Calculated properties

Calculations on the fluorite CoSi2 Σ11 (113)[1-10] symmetric tilt boundary with Cu replacing Si (1.07 solute atoms per nm²) with r2SCAN (remark: not checked against measurements) yield a segregation energy from the same sort of site in bulk CoSi2 (negative if bound) (most stable site) of -1.27 eV.